{"formula": "BaPdP", "sg": "P63/mmc", "xc": "r²SCAN", "formation energy [eV per atom]": -1.07}
{"formula": "PbI2", "sg": "#62", "xc": "r2SCAN+rVV10", "formation energy [eV per atom]": -0.71, "measured": "PbI2 (P-3m1): formation enthalpy -41.77 kcal/mol (298 K)"}
{"formula": "Hg3Se2Br2", "sg": "#26", "xc": "HSE06+D3", "formation energy [eV per atom]": -0.37}
{"formula": "Hf2Zr2C3Cl2", "sg": "#164", "xc": "r2SCAN+rVV10", "formation energy [eV per atom]": -1.47}
{"formula": "RhPb6", "sg": "#123", "xc": "r²SCAN", "formation energy [eV per atom]": 0.02}
{"formula": "BiMnCrS4", "sg": "P2/m", "xc": "r2SCAN+rVV10", "formation energy [eV per atom]": -0.64}
{"formula": "In3NbS2", "sg": "#164", "xc": "optB86b-vdW", "formation energy [eV per atom]": -0.61}
{"formula": "vacancy-ordered double perovskite Cs2TiI6", "xc": "r2SCAN+rVV10", "formation energy [eV per atom]": -1.33}
{"formula": "Ca3Ru(CN)4", "sg": "#160", "xc": "r2SCAN+rVV10", "formation energy [eV per atom]": -0.58}
{"formula": "TlCuO", "sg": "#63", "xc": "HSE06", "formation energy [eV per atom]": -0.44}
{"formula": "CsAuSe4", "sg": "#12", "xc": "r2SCAN+rVV10", "formation energy [eV per atom]": -0.46}
{"formula": "TbOs2SiC", "sg": "Cmcm", "xc": "r²SCAN", "formation energy [eV per atom]": -0.61}
{"formula": "A15 Mo3Ir", "xc": "r²SCAN", "formation energy [eV per atom]": -0.10}
{"formula": "PbPdTe", "sg": "#198", "xc": "r²SCAN", "formation energy [eV per atom]": -0.38}
{"formula": "Ag2MgGeS4", "sg": "#82", "xc": "r²SCAN", "formation energy [eV per atom]": -0.65}
{"formula": "PbMgTeO6", "sg": "P312", "xc": "r²SCAN", "formation energy [eV per atom]": -1.49}
{"formula": "L12 YbTl3", "xc": "r²SCAN", "formation energy [eV per atom]": -0.29, "measured": "formation enthalpy -26.21 kcal/mol (AuCu3 type, 298 K, DTA)"}
{"formula": "full-Heusler Ru2MnSi", "xc": "r²SCAN", "formation energy [eV per atom]": -0.57}
{"formula": "YCuIn", "sg": "#189", "xc": "r²SCAN", "formation energy [eV per atom]": -0.50}
{"formula": "HfZrBCl2", "sg": "#156", "xc": "r2SCAN+rVV10", "formation energy [eV per atom]": -1.64}
{"formula": "ordered TcSe0.5S1.5", "sg": "#2", "xc": "r²SCAN", "formation energy [eV per atom]": -0.69}
{"formula": "NaCaTi2VSiO10", "sg": "#1", "xc": "r2SCANh", "formation energy [eV per atom]": -3.09}
{"formula": "Nowotny–Juza LiCdP", "xc": "r²SCAN", "formation energy [eV per atom]": -0.57}
{"formula": "SrTiGeO5", "sg": "#9", "xc": "r²SCAN", "formation energy [eV per atom]": -2.86}